{"formula": "titanium nickel silicide (TiNi6Si)", "sg": "Fm-3m, no. 225", "xc": "r2SCAN", "formation energy [eV per atom]": -0.40}
{"formula": "scandium nitride (Sc3N2)", "sg": "R-3m, no. 166", "xc": "rev-vdW-DF2", "formation energy [eV per atom]": -1.69}
{"formula": "InZn2Mg2NS4", "sg": "P3m1, no. 156", "xc": "r2SCAN", "formation energy [eV per atom]": -1.04}
{"formula": "Ti3Ge", "sg": "Pm-3m", "xc": "r2SCAN", "formation energy [eV per atom]": -0.41}